Calculations on an O atom (bonded to 2 In and 2 Ga; 3.15 Å from the defect) at an O vacancy holding two H (charge +2; as one H on metal and a hydroxyl; the missing O was bonded to 2 Ga and 1 Zn; nearest metals Ga at 1.9 Å, Ga at 1.9 Å, Zn at 2.6 Å, In at 3.6 Å and Ga at 3.8 Å) in amorphous InGaZnO4 of low density (5.24 g/cm³) with LAK on r2SCAN geometries (remark: such values missed their lab check; a learned potential made the glass) yield a ¹⁷O NMR quadrupolar coupling parameter C_Q of 3.17 MHz.
Calculations on an O atom (bonded to 1 Ga and 2 Zn; 3.26 Å from the defect) at interstitial H (charge +1; as a hydroxyl; nearest metals Zn at 2.5 Å, In at 2.7 Å, In at 2.8 Å, In at 3.2 Å and In at 3.2 Å) in In-Ga-Zn oxide (amorphous, 2:1:1 metal atomic ratio) with LAK on r2SCAN geometries (remark: such values missed their lab check; a learned potential made the glass) yield a ¹⁷O NMR quadrupolar coupling parameter C_Q of 4.95 MHz.
Calculations on an O atom (bonded to 3 In and 1 Zn; 3.76 Å from the defect) at interstitial H (charge -1; as H on metal; nearest metals In at 1.9 Å, In at 2.1 Å, In at 2.9 Å, In at 3.0 Å and Zn at 3.4 Å) in In-Ga-Zn oxide (amorphous, 4:1:1 metal atomic ratio) with LAK on r2SCAN geometries (remark: such values missed their lab check; a learned potential made the glass; usually not the lowest form at this charge; the sign means little, as η is near 1) yield a ¹⁷O NMR quadrupolar coupling parameter C_Q of -1.64 MHz.
Calculations on an O atom (bonded to 4 In; 3.55 Å from the defect) at an O vacancy (charge +2; the missing O was bonded to 3 In; nearest metals In at 2.3 Å, In at 2.5 Å, In at 2.6 Å, In at 2.6 Å and Ga at 3.5 Å) in amorphous In-Ga mixed oxide with a molar In-to-Ga ratio of 3:1 with LAK on r2SCAN geometries (remark: such values missed their lab check; a learned potential made the glass) yield a ¹⁷O NMR quadrupolar coupling parameter C_Q of 2.61 MHz.
With HSE06 on r2SCAN geometries, we obtain for an O atom (bonded to 1 In and 2 Ga; 2.87 Å from the defect) at an O vacancy holding two H (charge 0; as two H on metals; the missing O was bonded to 2 In, 1 Ga and 1 Zn; nearest metals In at 2.1 Å, In at 2.1 Å, Ga at 2.3 Å, Zn at 2.8 Å and Ga at 3.3 Å) in In-Ga-Zn oxide (amorphous, 3:1:2 metal atomic ratio) (remark: such values missed their lab check; a learned potential made the glass; includes a lasting rearrangement of the glass) a ¹⁷O NMR quadrupolar coupling parameter C_Q of 4.83 MHz.
With LAK on r2SCAN geometries, we obtain for an O atom (bonded to 1 In, 1 Ga and 2 Zn; 3.81 Å from the defect) at an O vacancy (charge +2; the missing O was bonded to 2 In and 2 Zn; nearest metals In at 2.0 Å, Zn at 2.4 Å, In at 2.5 Å, Zn at 3.2 Å and Zn at 3.3 Å) in In-Ga-Zn oxide (amorphous, 1:1:2 metal atomic ratio) (remark: such values missed their lab check; a learned potential made the glass; includes a lasting rearrangement of the glass) a ¹⁷O NMR quadrupolar coupling parameter C_Q of 2.54 MHz.
Calculations on an O atom (bonded to 4 Zn at 1.97 to 2.02 Å) in amorphous In-Zn mixed oxide with a molar In-to-Zn ratio of 1:3 (quenched structure 3, no defects) with DFT-r2SCAN (remark: such values missed their lab check; a learned potential made the glass) yield a ¹⁷O NMR quadrupolar coupling parameter C_Q of -2.21 MHz and an EFG tensor asymmetry of 0.41.
With DFT-r2SCAN, we obtain for an O atom (bonded to 2 In and 1 Ga; 2.96 Å from the defect) at an O vacancy holding one H (charge -1; as H on metal; the missing O was bonded to 4 In; nearest metals In at 2.0 Å, In at 2.1 Å, In at 2.2 Å, In at 2.8 Å and Ga at 3.3 Å) in amorphous In-Ga mixed oxide with a molar In-to-Ga ratio of 1:2 (remark: such values missed their lab check; a learned potential made the glass; metals trap two of the electrons, and in HSE06 such forms are almost never as stable as charge +1) a ¹⁷O NMR quadrupolar coupling parameter C_Q of 4.06 MHz and an EFG tensor asymmetry of 0.82.
With DFT-r2SCAN, we obtain for an O atom (bonded to 1 In, 1 Ga and 2 Zn; 3.34 Å from the defect) at an O vacancy (charge +2; the missing O was bonded to 2 In and 1 Zn; nearest metals In at 2.2 Å, In at 2.5 Å, Zn at 2.7 Å, Ga at 3.4 Å and Ga at 3.5 Å) in In-Ga-Zn oxide (amorphous, 1:3:2 metal atomic ratio) (remark: such values missed their lab check; a learned potential made the glass; includes a lasting rearrangement of the glass; the sign means little, as η is near 1) a ¹⁷O NMR quadrupolar coupling parameter C_Q of -1.77 MHz and an EFG tensor asymmetry of 0.91.